MgF2 in Pbcn, silver on the magnesium site (AgMg), 1 in 8; optPBE-vdW (remark: doubtful: it includes the strain energy of another functional's geometry); substitution energy: 8.2 eV
RhTe6Br3 in R-3c, sulfur on the bromine site (SBr), 1 in 12; rVV10; substitution energy: 1.5 eV
Ag2ZnGeSe4 in I-4, Ga substituting for Ge, 1 in 5; HSE06 (remark: doubtful: it includes the strain energy of another functional's geometry); substitution energy: 0.0 eV
In2Al5As7 in Cm, silicon on the aluminum site (SiAl) (site 2 of 5), 1 in 15; PBEsol (remark: doubtful); substitution energy: 1.5 eV